Calculated properties

DFT-PBEsol run on c-BAs, Na_{B} center, -2 charge state, Na relaxes to an interstitial-like position next to the vacated site (remark: from a small supercell, whose images affect the defect strongly) finished: Na–B distance for the 3 nearest B atoms among the neighbors of Na and of its initial site = 2.35 Å, Na–As distance for the 3 nearest As atoms among the neighbors of Na and of its initial site = 2.37 Å, length of the 4th to 6th shortest Na···As contacts among As atoms neighboring Na or its site before relaxation = 2.69 Å, Na–As distance (7th nearest As among the neighbors of Na and of its original site) = 3.49 Å